Calculated properties

## Ba2 Cr1 Nb1 O6 [Fm-3m, no. 225]
DFT (r2SCAN) results
remark: not the ground state
shear modulus (Hill average): 109.7 GPa
Young's modulus (Hill average): 271.7 GPa
elastic constant C11: 314.4 GPa
elastic constant C12: 102.7 GPa
elastic constant C44: 112.3 GPa
largest spin moment on one atom: 2.784 μB

## Ga1 In2 Se1 Te2 [I4mm, no. 107], (100) slab, 8.4 Å film
DFT (LDA) results
work function: 4.72 eV

## sulphotsumoite (Bi3Te2S), vanadium-for-Bi substitution (next to 3 S), 1 in 18
rVV10 results
net spin moment of the cell: 2 μB
largest spin moment on one atom: 1.572 μB

## Ge2 La1 Ni2 Zr1 [P-3m1, no. 164]
PET-OMat-S (machine-learned potential) results
volume: 18.5 Å³ per atom

## Ag2ZnI4 [Pmn21], Cd substituting for Zn, 1 in 4
PET-OMat-S (machine-learned potential) results
substitution energy: 0.00 eV

## Na2Ta2SeS3 [P3m1]
DFT (r2SCAN) results
remark: doubtful: it includes the strain energy of another functional's geometry
formation energy: -1.30 eV per atom

## SrAgBi [F-43m], (110) surface, 5.0 Å film
hybrid DFT (HSE06) results
theoretical smallest direct gap: 0.807 eV

## MgAg2TiSe4 [I-4]
DFT-PBEsol results
elastic constant C13: 50.48 GPa
elastic constant C33: 63.08 GPa
elastic constant C44: 11.20 GPa
Poisson's ratio (Hill average): 0.417
longitudinal speed of sound in a polycrystal: 3.712 km/s
transverse speed of sound in a polycrystal: 1.402 km/s